In2Te [P-3m1, trigonal] by r²SCAN+rVV10 -> theoretical density 6.56 g/cm3, energy above the lowest-energy combination of other phases 24 meV per atom, cohesive energy per atom 2.87 eV atom⁻¹, N(E_F) 0.32 per eV per atom; vs expt.: In2Te (phase not stated): density 6.47 g/cm³
Bi2PbS4 [R-3m, rhombohedral] by Meep, on r²SCAN with the gap of HSE06 -> extinction ratio of the wire grid at 365 nm 51.8 dB, wire-grid transmission for the passed polarisation at 365 nm 52 %
InSe4Ta2 [R-3m, rhombohedral] by DFT-r2SCAN -> theoretical density 7.97 g/cm3, energy above the lowest-energy combination of other phases 14 meV per atom, cohesive energy per atom 4.87 eV atom⁻¹, N(E_F) 0.63 per eV per atom
Se2S [C2], temperature: 300 by r²SCAN+rVV10 -> max. principal κ_L (300 K, BTE, r2SCAN) 3.81 W/(m·K), lattice contribution to the thermal conductivity at 300 K (directional average, single isotope per element, r2SCAN + BTE) 1.79 W/(m·K), four-phonon scattering fraction for heat-carrying modes at 300 K from the Boltzmann transport equation with r2SCAN 13.0 %, mean free path above which phonons carry half of the heat at 300 K (Boltzmann transport, r²SCAN) 10.6 nm, a-axis lattice thermal conductivity at 300 K (r2SCAN, phonon BTE) 0.88 W/(m·K), lattice thermal cond. κ_latt ∥ b (T = 300 K, r2SCAN, Boltzmann eq.) 0.63 W/(m·K)
B6K [Pm-3m, cubic] by DFT-r2SCAN -> compression modulus 139 GPa
Sc3BeB5 [P-62m], spin-orbit: if heavy by DFT-r2SCAN -> phonon-limited resistivity at 300 K along the most conductive direction (r2SCAN, with any spin-orbit correction) 12.63 μΩ-cm, resistivity along the most resistive direction divided by that along the least resistive (r²SCAN, any spin-orbit correction included) 1.15, electrical resistivity due to phonon scattering at 77 K in the Ziman approximation, using r2SCAN with any correction for spin-orbit interaction 0.47 μΩ-cm, phonon-limited (1/ρ)(dρ/dT) at T = 300 K 0.534 % per K, Drude relaxation time at 300 K (r2SCAN, with any spin-orbit correction) 16.6 fs, plasma energy ħω_p calculated with r2SCAN, including any SOC shift 4.62 eV
CoLiSiTi [F-43m, cubic], temperature: 900, bands: hse06, carriers: holes, doping: 19 by strained cells' stresses (r²SCAN) -> longitudinal (P-wave) modulus fed into AMSET 317 GPa
GeO5W [P-1, triclinic] by r²SCANh -> theoretical energy gap 4.08 eV
CdIn2P4Sn [I-42m, tetragonal] by DFT-r2SCAN -> magnetic moment per atom 0.00 μB per atom
As4Cd2GeSi [I-4, tetragonal] by DD-r²SCANH with spin-orbit coupling -> E_g^dir − E_g (DD-r2SCANH) 0.00 eV
Hf2HgO16Ta2Zr3 [P1, triclinic] by DFT-r2SCAN -> theoretical density 8.96 g/cm3, energy above the lowest-energy combination of other phases 66 meV per atom, cohesive energy per atom 7.05 eV atom⁻¹
Mg3Mn2Mo7N14OZn3 [P3m1, trigonal] by DFT-r2SCAN -> theoretical density 7.09 g/cm3, energy above the lowest-energy combination of other phases 14 meV per atom, N(E_F) 0.04 per eV per atom
Nb8O7Re2 [P4/mmm, tetragonal] by DFT-r2SCAN -> formation enthalpy -1.80 eV atom⁻¹
H5MgNi4 [I4/m, tetragonal] by DFT-r2SCAN -> magnetic moment per atom 0.00 μB per atom
AlK6O3 [P-1, triclinic] by DFT-PBEsol -> compression modulus 7 GPa
MgP4Te [Pmn21, orthorhombic] by r²SCAN+rVV10 with independent particles and HSE06's gap, at long wavelengths -> IPA birefringence Δn(0) in the static limit 0.749, static refractive index in the independent-particle approximation 3.43
HfMo2O5 [Cmcm, orthorhombic] by r²SCAN+U -> maximum local magnetic moment 1.71 μ_B, saturation magnetic polarisation J_s 0.00 T, min(E_non-FM) − E_FM -23 meV per magnetic atom
HfN4Sr2Zr [R-3m, rhombohedral], temperature: 300, bands: hse06, carriers: electrons, doping: 19 by strained cells' levels (r²SCAN, without spin-orbit coupling) -> deformation potential Ξ of the conduction band 4.6 eV
NaBi3S5 [C2/m] by r²SCAN, of the electrons alone, at long wavelengths -> double refraction 0.482, RI 3.164
O2Sc5Tl2(001) [P4/mmm, tetragonal] by DFT-r2SCAN -> E_surf 1.29 J/m^2
ordered In0.5Al0.5Sb [I-42d, tetragonal] by DFT-HSE06 -> theoretical energy gap 1.26 eV
Al6Sb4Te3 [R3] by r²SCAN+rVV10 -> theoretical density 4.38 g/cm3, energy above the lowest-energy combination of other phases 15 meV per atom, cohesive energy per atom 3.50 eV atom⁻¹
Y2ZrNb2B10 [P6mm], spin-orbit: if heavy by DFT-r2SCAN -> r2SCAN resistivity of a square wire of width 8 nm at 300 K, including any spin-orbit correction 28.5 μΩ-cm
HMoO2 [Pmn21, orthorhombic] by r²SCAN+U -> lowest zone-centre optical mode frequency 156 cm-1
MgIn2Te4 [I-4] by DFT-HSE06 -> theoretical energy gap 2.03 eV
Mg7N16Ti9 [R-3m, rhombohedral] by DFT-r2SCAN -> cell volume per atom 9.7 Å³ per atom
BaCaCdSb2 [Cmc21, orthorhombic] by r²SCAN+rVV10 -> cell volume per atom 33.9 Å³ per atom
Cu2O2Sr [I41/amd, tetragonal], temperature: 300 by Boltzmann equation in PET-MAD, on a structure that the potential relaxed and DFT didn't -> κ_C/(κ_P + κ_C) at 300 K (phonon BTE, ML potential) 14.40 %, relative contribution of four-phonon processes to the scattering of heat-carrying modes at 300 K, from the Boltzmann transport equation with a machine-learned potential 18.6 %, phonon mean free path at 50% cumulative lattice thermal conductivity at 300 K (BTE, machine-learning potential) 8.5 nm, a-axis lattice thermal conductivity at 300 K (BTE, machine-learned potential) 2.23 W/(m·K), lattice thermal conductivity along the b axis at 300 K from the Boltzmann transport equation with a machine-learning potential 2.23 W/(m·K), MLIP-based BTE lattice thermal conductivity along c at 300 K 2.45 W/(m·K)
GeNb2 [Fddd, orthorhombic] by DFT-r2SCAN -> compression modulus 189 GPa
CuLaO2 [R-3m, rhombohedral], temperature: 300 by Boltzmann equation in PET-MAD, on a structure that the potential relaxed and DFT didn't -> Tr(κ_L)/3 at 300 K (BTE, ML interatomic potential) 14.70 W/(m·K), lattice thermal conductivity (LTC) along the highest-LTC direction, MLFF-based BTE, 300 K 16.01 W/(m·K), Boltzmann-transport lattice thermal conductivity κ_l along the poorest-conducting direction at 300 K from a machine-learned force field 14.05 W/(m·K), κ_L,max/κ_L,min at 300 K (MLIP, BTE) 1.14, isotopically pure mean κ_L at 300 K (MLIP, BTE) 14.75 W/(m·K), average phonon linewidth-to-frequency ratio at 300 K from the Boltzmann transport equation with a machine-learned interatomic potential 2.64 %
B6RuW [Imm2, orthorhombic] by DFT-r2SCAN -> cell volume per atom 8.5 Å³ per atom
AuLaO3 [Pbcm, orthorhombic] by DFT-r2SCAN -> theoretical density 8.43 g/cm3, cohesive energy per atom 5.27 eV atom⁻¹